DFT results

Q: What does transition-state theory on ωB97M-V//r2SCAN+rVV10 give for dicarbonyl(cyclopentadienyl)(ethyl)ruthenium adsorbed on a full inhibitor layer of bis(dimethylamino)dimethylsilane (bound by SiMe2(NMe2)2 + H* → SiC4H12N* + C2H7N; 2.1 per nm²) on a-SiO2 with an OH site density of 4.1 sites/nm² (1.45 nm² surface unit cell) (remark: not checked against measurements; one patch of a glass that a learned potential made; the slab has a lower form; with estimated vibrations)?
A: The Arrhenius Ea for molecular desorption at 250 °C is 0.72 eV, the log10(k_des/s⁻¹) for molecular desorption at 150 °C is 9.3, the log10(k_des/s⁻¹) for molecular desorption at 250 °C is 11.0 and the log10(k_des/s⁻¹) for molecular desorption at 350 °C is 12.1.

Q: What does transition-state theory on optB88-vdW//r2SCAN+rVV10 give for trimethylgallium adsorbed on a full inhibitor layer of aniline (bound by aniline + OH* → C6H6N* + H2O; 4.2 per nm²), less one molecule per cell, on a-HfO2 with an OH site density of 6.7 sites/nm² (1.19 nm² surface unit cell) (remark: not checked against measurements; one patch of a glass that a learned potential made; with estimated vibrations)?
A: The Arrhenius Ea for molecular desorption at 250 °C is 0.69 eV, the log10(k_des/s⁻¹) for molecular desorption at 150 °C is 7.8, the log10(k_des/s⁻¹) for molecular desorption at 250 °C is 9.4 and the log10(k_des/s⁻¹) for molecular desorption at 350 °C is 10.5.